First-principles data

According to r2SCAN, RbMgHF2 (#123) has an electron effective mass in the ab plane of 1.4 m0 and an effective mass of electrons along the crystallographic c axis of 0.47 m0.
At the r2SCAN level, NdOsO4 (#33) shows an electron effective mass along b of 0.74 m0, a conduction-band effective mass along a of 10 m0 and an effective mass of electrons along the crystallographic c axis of 11 m0.
According to r²SCAN+U, MnHfO4 (P2/c) has an electron mass 4° off the [10−1] direction of 1.4 m0, an electron mass 7° off the [101] direction of 2.3 m0 and an electron effective mass along b of 4.6 m0.
At the r2SCAN level, Nb2Ir2GaBi (#122) shows an electron effective mass in the ab plane of 0.26 m0 and an effective mass of electrons along the crystallographic c axis of 0.67 m0.
According to r²SCAN+rVV10, TbErSe2Br2 (#25) has a conduction-band effective mass along a of 0.80 m0, an effective mass of electrons along the crystallographic c axis of 1.0 m0 and an electron effective mass along b of 1.3 m0.
At the r²SCAN+rVV10 level, Rb2AsHCl6 (Cm) shows an effective mass of electrons along the crystallographic c axis of 0.48 m0, an electron effective mass m* parallel to the reciprocal axis a* of 2.2 m0 and an electron effective mass along b of 2.3 m0.
According to r²SCAN+rVV10, CsLaBeSe3 (#63) has a conduction-band effective mass along a of 0.41 m0, an electron effective mass along b of 1.2 m0 and an effective mass of electrons along the crystallographic c axis of 1.3 m0.
According to r²SCAN+rVV10, Bi2CuSbSe5 (Cmc21) has a conduction-band effective mass along a of 0.14 m0, an effective mass of electrons along the crystallographic c axis of 0.25 m0 and an electron effective mass along b of 0.98 m0.
At the r2SCAN level, Na2MgB4N4H20 (I41/a) shows an electron effective mass in the ab plane of 1.6 m0 and an effective mass of electrons along the crystallographic c axis of 0.87 m0.
According to r2SCAN, K2Cd2IrO6 (#12) has a conduction-band effective mass along a of 0.66 m0 and an electron effective mass along b of 1.9 m0.
At the r²SCAN+rVV10 level, wurtzite magnesium selenide (#186) shows an electron effective mass in the ab plane of 0.23 m0 and an effective mass of electrons along the crystallographic c axis of 0.21 m0.
At the r²SCAN+rVV10 level, C14H8N2O8 (P-1) shows a conduction-band effective mass along a of 1.9 m0 and an electron effective mass at 2° from the normal to the ac plane of 11 m0.